Computed values

oxygen interstitial close to the amorphous HfO2/amorphous InGaZnO4 interface (3.2 Å into the amorphous HfO2 from interface 2, bonded to 1 Hf + 1 O at charge +2, bonded to 1 Ga + 2 In + 1 Zn at charge -2) was studied in TASK (remark: one site in one model; a metastable level in HSE06; the defect moves or rebonds away from this site; its depth differs with its charge; the same calculation in HSE06 missed its lab check), where its (0/-1) charge transition level above the a-InGaZnO4 VBM equals 1.64 eV.